a-InZnO (In:Zn = 5:1), O atom (neighbours In at 2.09 Å (which has 4 O), In at 2.13 Å (4 O), In at 2.26 Å (6 O), In at 2.34 Å (6 O); 2.61 Å from the defect) at an O vacancy (charge +2; the missing O was bonded to 3 In and 1 Zn; nearest metals Zn at 2.5 Å, In at 2.6 Å, In at 2.7 Å, In at 2.7 Å and In at 3.0 Å), 1 eV broadening, energy scale calibrated to ZnO's measured peak by r2SCAN with a full core hole (remark: not checked against measurements; a learned potential made the glass) -> peak cross-section of the O K-edge absorption (1st of 2 peaks) 1.07 Mb, peak cross-section of the O K-edge absorption (2nd of 2 peaks) 0.79 Mb
amorphous 2:1:2 indium-gallium-zinc oxide, O atom (neighbours Ga at 1.87 Å (which has 4 O), Zn at 2.04 Å (4 O), In at 2.14 Å (5 O), In at 2.38 Å (6 O)), defect-free, quenched sample 5, 1 eV broadening, energy scale calibrated to ZnO's measured peak by LAK with a full core hole on r2SCAN geometries (remark: not checked against measurements; a learned potential made the glass) -> peak cross-section of the O K-edge absorption (the only peak) 1.40 Mb
amorphous 1:3:2 indium-gallium-zinc oxide, O atom (neighbours Ga at 1.86 Å (which has 5 O), In at 2.03 Å (5 O), In at 2.20 Å (6 O)), defect-free, quenched sample 5, 1 eV broadening, energy scale calibrated to ZnO's measured peak by r2SCAN with a full core hole (remark: not checked against measurements; a learned potential made the glass) -> peak cross-section of the O K-edge absorption (1st of 3 peaks) 0.88 Mb, peak cross-section of the O K-edge absorption (2nd of 3 peaks) 0.87 Mb, peak cross-section of the O K-edge absorption (3rd of 3 peaks) 0.58 Mb
amorphous In-Ga-Zn oxide (In:Ga:Zn = 1:1:2), O atom (of a hydroxyl; neighbours Zn at 2.09 Å (which has 4 O), In at 2.16 Å (6 O), In at 2.32 Å (5 O); H at 0.995 Å; 1.0 Å from the defect) at interstitial H (charge +1; as a hydroxyl; nearest metals Zn at 2.5 Å, Zn at 2.5 Å, In at 2.7 Å, In at 2.7 Å and In at 2.7 Å), 1 eV broadening, energy scale calibrated to ZnO's measured peak by r2SCAN with a full core hole (remark: not checked against measurements; a learned potential made the glass; includes a lasting rearrangement of the glass) -> peak cross-section of the O K-edge absorption (the only peak) 1.42 Mb
a-GaZnO (Ga:Zn = 1:2), mean spectrum of 8 random O atoms, defect-free, quenched sample 7, 1 eV broadening, energy scale calibrated to ZnO's measured peak by r2SCAN with a full core hole (remark: not checked against measurements; a learned potential made the glass) -> peak cross-section of the O K-edge absorption (the only peak) 1.05 Mb
a-InGaO (In:Ga = 2:1), O atom (neighbours Ga at 1.91 Å (which has 4 O), In at 2.11 Å (5 O), In at 2.17 Å (6 O), Ga at 2.19 Å (5 O)), defect-free, quenched sample 1, 1 eV broadening, energy scale calibrated to ZnO's measured peak by LAK with a full core hole on r2SCAN geometries (remark: not checked against measurements; a learned potential made the glass) -> peak cross-section of the O K-edge absorption (1st of 3 peaks) 0.89 Mb, peak cross-section of the O K-edge absorption (2nd of 3 peaks) 0.77 Mb, peak cross-section of the O K-edge absorption (3rd of 3 peaks) 0.41 Mb
amorphous In-Ga-Zn oxide (In:Ga:Zn = 2:1:3), O atom (neighbours Zn at 2.03 Å (which has 4 O), In at 2.10 Å (5 O), Zn at 2.17 Å (5 O), In at 2.17 Å (6 O); 3.36 Å from the defect) at an O vacancy (charge 0; the missing O was bonded to 2 In and 2 Zn; nearest metals Zn at 1.4 Å, In at 1.8 Å, Zn at 1.9 Å, In at 2.5 Å and In at 3.5 Å), 1 eV broadening, energy scale calibrated to ZnO's measured peak by LAK with a full core hole on r2SCAN geometries (remark: not checked against measurements; a learned potential made the glass) -> peak cross-section of the O K-edge absorption (1st of 2 peaks) 0.90 Mb, peak cross-section of the O K-edge absorption (2nd of 2 peaks) 0.67 Mb
amorphous 2:3:1 indium-gallium-zinc oxide, O atom (neighbours Ga at 1.83 Å (which has 4 O), Ga at 1.92 Å (5 O), In at 2.40 Å (6 O)), defect-free, quenched sample 4, 1 eV broadening, energy scale calibrated to ZnO's measured peak by r2SCAN with a full core hole (remark: not checked against measurements; a learned potential made the glass) -> peak cross-section of the O K-edge absorption (1st of 4 peaks) 1.14 Mb, peak cross-section of the O K-edge absorption (2nd of 4 peaks) 0.84 Mb, peak cross-section of the O K-edge absorption (3rd of 4 peaks) 0.67 Mb, peak cross-section of the O K-edge absorption (4th of 4 peaks) 0.39 Mb
melt-quenched amorphous InGaZnO4 (quench rate 3 K/ps), O atom (neighbours Ga at 1.88 Å (which has 4 O), Ga at 2.00 Å (5 O), In at 2.18 Å (5 O), In at 2.28 Å (5 O); 2.24 Å from the defect) at an O vacancy (charge 0; the missing O was bonded to 3 In; nearest metals In at 1.7 Å, In at 2.1 Å, In at 2.4 Å, Ga at 2.9 Å and Ga at 3.5 Å), 1 eV broadening, energy scale calibrated to ZnO's measured peak by r2SCAN with half a core hole (remark: not checked against measurements; a learned potential made the glass) -> peak cross-section of the O K-edge absorption (1st of 2 peaks) 0.97 Mb, peak cross-section of the O K-edge absorption (2nd of 2 peaks) 1.06 Mb
a-InZnO (In:Zn = 1:3), O atom (neighbours Zn at 1.95 Å (which has 4 O), Zn at 1.97 Å (4 O), Zn at 2.01 Å (4 O), In at 2.28 Å (5 O)), defect-free, quenched sample 5, 1 eV broadening, energy scale calibrated to ZnO's measured peak by LAK with a full core hole on r2SCAN geometries (remark: not checked against measurements; a learned potential made the glass) -> peak cross-section of the O K-edge absorption (1st of 3 peaks) 1.00 Mb, peak cross-section of the O K-edge absorption (2nd of 3 peaks) 0.80 Mb, peak cross-section of the O K-edge absorption (3rd of 3 peaks) 0.62 Mb
a-GaZnO (Ga:Zn = 2:1), O atom (neighbours Ga at 1.86 Å (which has 4 O), Ga at 1.88 Å (4 O), Zn at 1.95 Å (4 O); 2.94 Å from the defect) at an O vacancy (charge +2; the missing O was bonded to 2 Ga and 1 Zn; nearest metals Ga at 2.3 Å, Ga at 2.5 Å, Ga at 2.6 Å, Zn at 3.1 Å and Ga at 3.4 Å), 1 eV broadening, energy scale calibrated to ZnO's measured peak by r2SCAN with half a core hole (remark: not checked against measurements; a learned potential made the glass) -> peak cross-section of the O K-edge absorption (1st of 3 peaks) 0.98 Mb, peak cross-section of the O K-edge absorption (2nd of 3 peaks) 0.89 Mb, peak cross-section of the O K-edge absorption (3rd of 3 peaks) 1.25 Mb
amorphous 1:2:1 indium-gallium-zinc oxide, O atom (neighbours Ga at 1.84 Å (which has 4 O), Zn at 1.91 Å (4 O), In at 2.15 Å (5 O)), defect-free, quenched sample 6, 1 eV broadening, energy scale calibrated to ZnO's measured peak by r2SCAN with half a core hole (remark: not checked against measurements; a learned potential made the glass) -> peak cross-section of the O K-edge absorption (1st of 3 peaks) 1.17 Mb, peak cross-section of the O K-edge absorption (2nd of 3 peaks) 0.58 Mb, peak cross-section of the O K-edge absorption (3rd of 3 peaks) 0.42 Mb
amorphous 3:2:1 indium-gallium-zinc oxide, O atom (neighbours Ga at 2.00 Å (which has 6 O), Zn at 2.02 Å (4 O), In at 2.19 Å (5 O), In at 2.35 Å (5 O)), defect-free, quenched sample 2, 1 eV broadening, energy scale calibrated to ZnO's measured peak by r2SCAN with half a core hole (remark: not checked against measurements; a learned potential made the glass) -> peak cross-section of the O K-edge absorption (1st of 2 peaks) 0.64 Mb, peak cross-section of the O K-edge absorption (2nd of 2 peaks) 1.25 Mb
amorphous 1:1:4 indium-gallium-zinc oxide, O atom (neighbours Ga at 1.92 Å (which has 4 O), Zn at 1.96 Å (4 O), Zn at 2.03 Å (3 O), Zn at 2.15 Å (5 O); 2.89 Å from the defect) at an O vacancy (charge 0; the missing O was bonded to 1 Ga and 2 Zn; nearest metals Ga at 1.5 Å, Zn at 1.7 Å, Zn at 2.2 Å, Zn at 3.1 Å and Zn at 3.2 Å), 1 eV broadening, energy scale calibrated to ZnO's measured peak by r2SCAN with a full core hole (remark: not checked against measurements; a learned potential made the glass) -> peak cross-section of the O K-edge absorption (1st of 3 peaks) 1.04 Mb, peak cross-section of the O K-edge absorption (2nd of 3 peaks) 1.03 Mb, peak cross-section of the O K-edge absorption (3rd of 3 peaks) 0.53 Mb
a-GaZnO (Ga:Zn = 1:1), O atom (of a hydroxyl; neighbours Ga at 1.85 Å (which has 4 O), Zn at 1.97 Å (4 O); H at 0.984 Å; 0.98 Å from the defect) at interstitial H (charge +1; as a hydroxyl; nearest metals Ga at 2.4 Å, Zn at 2.5 Å, Ga at 2.6 Å, Zn at 3.1 Å and Zn at 3.1 Å), 1 eV broadening, energy scale calibrated to ZnO's measured peak by LAK with a full core hole on r2SCAN geometries (remark: not checked against measurements; a learned potential made the glass; includes a lasting rearrangement of the glass) -> peak cross-section of the O K-edge absorption (the only peak) 1.56 Mb
amorphous 10:1:1 indium-gallium-zinc oxide, O atom (neighbours Ga at 1.82 Å (which has 4 O), In at 2.08 Å (4 O), In at 2.17 Å (5 O); 2.42 Å from the defect) at an O vacancy (charge +2; the missing O was bonded to 3 In and 1 Ga; nearest metals Ga at 2.2 Å, In at 2.3 Å, In at 2.8 Å and Ga at 3.9 Å), 1 eV broadening, energy scale calibrated to ZnO's measured peak by r2SCAN with half a core hole (remark: not checked against measurements; a learned potential made the glass; includes a lasting rearrangement of the glass) -> peak cross-section of the O K-edge absorption (1st of 2 peaks) 1.05 Mb, peak cross-section of the O K-edge absorption (2nd of 2 peaks) 1.07 Mb